DFT results

trigonal ordered Mg₀.₅Cd₀.₅S (space group P3m1); DFT-PBE; V/N: 24.6 Å³ per atom
trigonal TaWCrC (space group P3̄m1), uniaxial strain ε = -1.2% along [0001]; optB88-vdW; V/N: 13.1 Å³ per atom